Compound  Case  Theory  Remark  Result
gaseous AlH3(NCMe)  name: (acetonitrile)trihydridoaluminium  binary-encounter-Bethe (BEB) theory on Hartree-Fock orbitals with an ωB97M-V threshold  not checked against measurements  electron collisional ionisation rate coefficient in a Maxwellian plasma with kT_e = 2 eV 4.7e-16 m³/s; electron collisional ionisation rate coefficient in a Maxwellian plasma with kT_e = 3 eV 3.3e-15 m³/s; electron collisional ionisation rate coefficient in a Maxwellian plasma with kT_e = 5 eV 1.8e-14 m³/s; electron collisional ionisation rate coefficient in a Maxwellian plasma with kT_e = 10 eV 8.4e-14 m³/s
zinc(II) oxide (ZnO)  carbon atom occupying an oxygen lattice site (C_O), defect conc. 1E20/cm³, zero charge, 2 unpaired e⁻  r2SCAN + T-matrix and Boltzmann transport  this method missed its lab check; leaves out scattering by the defect's spin or reorientation; the change in the bonds probably reaches beyond the atoms calculated  average phonon-defect scattering rate at 1.5 THz due to force-constant changes only 7.9 ns⁻¹; average phonon-defect scattering rate at 2 THz due to force-constant changes only 22 ns⁻¹; average phonon-defect scattering rate at 3 THz due to force-constant changes only 25 ns⁻¹; average phonon-defect scattering rate at 4 THz due to force-constant changes only 18 ns⁻¹
reaction Rh(cyclo[CH2CH2CHCHCH2CHCHCH])(acac)* → Rh(acac)* + cyclo[CH2CH2CHCHCH2CHCHCH]* on Rh(111)  acac: acetylacetonate  r2SCAN+rVV10//rev-vdW-DF2  this method puts whole depositions too far uphill; the slab's lower magnetic state isn't used  surface reaction energy ΔE, each adsorbate in its own cell 0.54 eV
amorphous indium gallium zinc oxide with an atomic ratio of In:Ga:Zn = 3:1:1  H atom (neighbours Zn at 1.64 Å (which has 3 O), In at 1.85 Å (5 O); nearest O at 2.36 and 2.66 Å) at an O vacancy holding one H (charge -1; as H on metal; the missing O was bonded to 2 In and 2 Zn; nearest metals Ga at 1.6 Å, In at 1.6 Å, Zn at 2.1 Å, Ga at 3.2 Å and Zn at 3.4 Å)  HSE06 on r2SCAN geometries  such values missed their lab check, which had only other elements; a learned potential made the glass; it may ionize in a larger cell; metals trap two of the electrons, and in HSE06 such forms are almost never as stable as charge +1  ²H quadrupolar coupling constant (C_Q) 0.092 MHz; quadrupole asymmetry parameter η 0.04
*AlCl2I → *AlCl2 + *I on theta-CuAl2(001) (Al-terminated)  -  harmonic transition-state theory on r2SCAN+rVV10//rev-vdW-DF2  the same calculation in rev-vdW-DF2 missed its lab check on barriers  log₁₀ of the forward rate constant kf (s⁻¹) at 200 °C 9.2; log₁₀ of the forward rate constant kf (s⁻¹) at 300 °C 9.8; log₁₀ of the forward rate constant kf (s⁻¹) at 400 °C 10.2; common logarithm of the rate constant of the back reaction in s⁻¹ per site, at 300 °C and unit coverages 8.5; log10 of the fraction of gas-phase collisions with the surface that lead to reaction at 300 °C 0.0
gaseous GeCl2Br  name: bromodichlorogermyl radical  ωB97X-D3(BJ)  -  center-to-ligand Ge-Cl separation 2.141 angstrom; R_Ge–Br 2.291 angstrom; angle Br-Ge-Cl 109 deg; θ(Cl–Ge–Cl) 108 deg
Si-terminated bare CoSi2(111) surface (outermost trilayer Si-Co-Si)  N atom (bonded to 2 C and Zr) of intact adsorbed Zr(NEtMe)4, θ = 0.91 nm⁻²  r2SCAN on r2SCAN+rVV10 geometries  the hole is probably overscreened in this small cell  Bader atomic charge q(N) in the core-hole final state, hole charge counted -1.19 e; increase in the adsorbate's Bader electron population with the core hole (an overestimate of the charge transfer) 0.70
host Hf-O bond close to the interface of an amorphous HfO2 film on amorphous InGa3Zn2O8  3.0 Å into the amorphous HfO2 from interface 1, total charge 0, reaction: Hf-O + H2 → Hf-H + H-O  r2SCAN + harmonic transition-state theory  one path at one site in one model; the products have a lower arrangement; only H's modes are counted; no tunnelling; not checked against measurements  kinetic isotope effect on the reverse rate constant, kH/kD, at 125 °C 3.5; kinetic isotope effect on the reverse rate constant, kH/kD, at 400 °C 2.3
gas-phase DEA channel SnH(CH=CH2) + e⁻ → C2H3⁻ + SnH  -  ωB97M-V//ωB97X-D3(BJ)  not checked against measurements  thermodynamic threshold (T = 0 K) 2.02 eV
clean (101) facet of anatase-phase TiO2  ordered monolayer of the carboxylic acid C5H10O2 (R-COOH → RCOO* + H*, R = butyl, H* on a surface anion), coverage 3.45 molecules nm⁻², 2 per surface cell  BEEF-vdW on rev-vdW-DF2 geometries  not checked against measurements  grafting energy per molecule from the vapour onto the ungrafted surface (favourable when negative) -1.11 eV
rs-Ga0.75Sc0.25N with 4.17 cation% In  stress-free, Ga34Sc12In2N48 SQS supercell, one configuration  DFT (PBEsol)  the same calculation in r2SCAN+rVV10 missed its lab check  total energy difference with respect to the wurtzite phase 443.9 meV per formula unit
amorphous Si3N4 with 4.3 NH2 and 4.3 NH per nm²  reaction [C11H19O2]* + MoCl5 → Cl* + [C11H19O2]MoCl4 at a full inhibitor layer of 2,2,6,6-tetramethyl-3,5-heptanedione (enol) (bound by Hthd + NH2* → C11H19O2* + NH3; 1.7 per nm²), less one molecule per cell,, 1.16 nm² cell  optB88-vdW//r2SCAN+rVV10  not checked against measurements; a higher saddle may lie on the way; from a constrained structure, not a true saddle; its edge-sharing tetrahedra may be unusually reactive; one patch of a glass that a learned potential made; the reference layer relaxed to a lower form; the slab has a lower form  ETS relative to the separated reactants 2.25 eV
gas-phase electron-impact dissociative ionization Nb(SH)3 + e⁻ → SH⁺ + Nb(SH)2 + 2e⁻  -  B2GP-PLYP-D3(BJ)//ωB97X-D3(BJ)  not checked against measurements; the neutral has a lower form  thermodynamic threshold (T = 0 K) 13.89 eV
clean (111) facet of Cu  HfI4 adsorbed, surface cell area 0.88 nm²  optB88-vdW//r2SCAN+rVV10  not checked against measurements  adsorption energy of the intact molecule, negative when bound -2.10 eV
alpha-quartz silicon dioxide  interstitial germanium atom (Ge_i), most stable configuration on the diffusion path  DD-r2SCAN  not checked against measurements  charge-state +2 relaxation volume, Fermi level pinned to the valence band edge 14.9 Å3; relaxation volume in charge state +2 with the Fermi level at the conduction band minimum 56.3 Å3
polar Pca2₁ HfO2 containing Sc on 6.25% of cation sites together with compensating O-site vacancies on 1.56% of O sites  film orientation (111), -3% biaxial strain, Hf30Sc2O63 simulation cell, one quasi-random structure  DFT (r2SCAN)  not checked against measurements  unit-cell parameter a 5.167 angstrom; b-axis length 4.975 angstrom; lattice constant c 5.034 angstrom